Computed values

At the DFT-r2SCAN level, the H_{i} defect in beta-silicon nitride (charge -1, Cs symmetry, atom: the defect's H, with 2 Si as neighbours) shows a largest eigenvalue of the on-site force-constant matrix (all other atoms held fixed) of 15.6 eV/Å², an on-site force constant along the intermediate principal axis (all other atoms fixed) of 11.7 eV/Å², a self-force constant along the softest principal axis with the rest of the lattice frozen of 7.58 eV/Å² and a ΔZPE (H − D, harmonic approximation) of 95 meV.

At the PW6B95-D3(BJ)//ωB97X-D3(BJ) level, RhCl(CO) + CH3OH → RhH(CH3O)Cl(CO) (gas phase, oxidative addition) (remark: the same calculation in ωB97M-V missed its lab check on transition metals' reaction enthalpies) shows a reaction enthalpy ΔHr (298 K) of -14.6 kJ mol⁻¹.

At the ωB97M-V//ωB97X-D3(BJ) level, the gas-phase dissociation ZnEt(NEtMe)⁻ → Zn(NEtMe)⁻ + C2H5 (remark: not checked against measurements; the ion is at best metastable) shows an E_diss at 0 K of 1.27 eV.

According to harmonic transition-state theory on optB88-vdW//rev-vdW-DF2, CH2CH* → CH2* + CH* on Al-terminated Al3Ti(110) (remark: the same calculation in rev-vdW-DF2 missed its lab check on barriers) has a log10 of the forward rate constant in s⁻¹ at 200 °C of 4.6, a log10 of the forward rate constant in s⁻¹ at 300 °C of 6.1, a log10 of the forward rate constant in s⁻¹ at 400 °C of 7.2 and a log10 of the reverse rate constant in s⁻¹ at 300 °C, per site at unit coverages of 3.6.

According to r2SCAN+rVV10, a free-standing (001) film of 5 cation layers cut from antipolar orthorhombic (Pbca) Hf0.5Zr0.5O2 (indexed on a 10.0 × 5.2 × 5.1 Å cell, Hf and Zr in alternate planes, bare) (remark: this method missed its lab check) has a relative change in interlayer spacing from the bulk value for cation layers 1 and 2 (layer 1 at the surface, mean of the two faces) of -1.6 % and a relative change in interlayer spacing from the bulk value for cation layers 2 and 3 (layer 1 at the surface, mean of the two faces) of 0.0 %.

According to r2SCAN+rVV10//rev-vdW-DF2, AlH3(N(CH3)3)* → AlH2(N(CH3)3)* + H* on Al/Ni-terminated NiAl(110) (remark: the same calculation in rev-vdW-DF2 missed its lab check) has an activation energy from the adsorbed reactant of 0.09 eV and an ETS relative to the gas-phase reactant of -2.26 eV.

At the rev-vdW-DF2 level, interstitial N inside the layer in free-standing monolayer WSi2N4 (remark: the same atoms are lower as another defect; not checked against measurements) shows a formation enthalpy of the neutral defect with respect to N2(g) of 5.77 eV.

At the r2SCAN+rVV10 on rescaled r2SCAN geometries level, diffusion of interstitial hydrogen in dimolybdenum carbide (Mo2C) [Pbcn, no. 60] (remark: not checked against measurements) shows a [001] migration barrier ΔE_mig without zero-point vibrational energy (ZPVE) of 0.57 eV and an energy barrier for [001] diffusion with zero-point vibrational energy from r2SCAN of 0.64 eV.